DFT results

Formula & Space group & System & Functional & Remark & Result \\
\hline
zinc-blende InP & F-43m & Mg on In's site next to P on In's site, charge 0, spin 1/2, about C1 symmetry, nucleus: P with 1 P at 2.27 Å and 3 In at 2.61 to 2.68 Å, 4.0 Å from the atom with the most spin & HSE & the isotropic part lacks core polarization & isotropic component of the phosphorus-31 hyperfine tensor 78.4 MHz; ³¹P dipolar HFC A$_{dip}$ (A∥ = A$_{iso}$ + 2A_dip) 16.5 MHz \\
the reaction Si2Cl6* → 2 SiCl3* on Co/Si-terminated CoSi(100) precovered with 2.6 acac per nm² & - & 1.56 nm² cell, acac: acetylacetonate & RPBE//rev-vdW-DF2 & a lower path, on which other bonds change too, may exist & apparent activation energy relative to the gas-phase reactant 4.10 eV \\
complex of one oxygen vacancy and 2 hydrogen atoms near the a-HfO$_2$/a-InGaZnO$_4$ interface & - & z = 2.0 Å into amorphous InGaZnO$_4$, with z = 0 at interface 2 & r²SCAN & one site in one model; the passivant doesn't stay bonded at the defect; this method missed its lab check & O-H bond distance, charge state +4 0.978 angstrom; harmonic O-H bond-stretching frequency, q = +4 3476 cm^-1; O-H stretch wavenumber with anharmonic correction, charge +4 3224 cm^-1; harmonic vibrational frequency of the O-D stretch, charge +4 2531 cm^-1; anharmonic O-D stretch wavenumber at charge state +4 2398 cm^-1 \\
aqueous-phase scission of the indium–phosphorus bond in In(OH)$_2$(H$_2$O)-PH$_2$ (a molecular model for InP) by the OH⁻ ion & - & with 6 extra water molecules treated explicitly, 1 mol L⁻¹ etchant, via hydrolysis & ωB97M-V/C-PCM//B3LYP-D4 & this method missed its lab check; the change with temperature is unreliable; the metal has fewer neighbors than in many solids, so may react far more easily than its film; the metal may hold too few waters; ωB97M-V's barriers on metals are below measured ones & log₁₀(k$_{TST}$/s⁻¹) per bond (80 °C, [etchant] = 1 M) -1.5 \\